First-principles data

PET-OMat-S (machine-learned potential) gives TiCrCo10 [P1] a bulk modulus of 166 GPa.

PET-OMat-S (machine-learned potential) predicts that Mo8Cr [I4/mmm] has a bulk modulus of 243 GPa.

MACE-MPA-0 (machine-learned potential) predicts that Pd3Rh4PtAg4 [Cm] has a bulk modulus of 148 GPa.

DFT (PBEsol) gives TaRh [P2/m] a bulk modulus of 257 GPa.

rVV10 gives Hf3ZrSe5Te3 [Cm] a bulk modulus of 30 GPa.

DFT (PBEsol) predicts that La3Pt3InGa2 [Amm2] has a bulk modulus of 99 GPa.

DFT (PBEsol) predicts that Li2AcBS4 [I-42m] has a bulk modulus of 68 GPa.

r2SCAN meta-GGA predicts that Sr2BaCa3N2Sb2 [Fmmm] has a bulk modulus of 53 GPa.